{"compound": "Fe3Al2Ga", "space_group": "P-3m1, No. 164", "method": "HSE", "magnetization M [μB/atom]": 1.07}
{"compound": "ScTiP2", "space_group": "R-3m, No. 166", "system": "with the lattice vectors of ScHfP2", "method": "HSE", "computed E_g [eV]": 0.00}
{"compound": "C7H4Br2S", "space_group": "P21/m, No. 11", "method": "SevenNet-0+D3(BJ) (machine-learned potential)", "remark": "doubtful: it relaxed to a cell whose proportions differ from the given one's by over 8%", "softest optical mode frequency at q = 0 (negative if unstable) [cm⁻¹]": 12.39}
{"compound": "C2H6Br5SeTa", "space_group": "Cmc21, No. 36", "system": "pressurized to 1 GPa", "method": "r²SCAN+rVV10+SOC", "computed E_g [eV]": 2.03}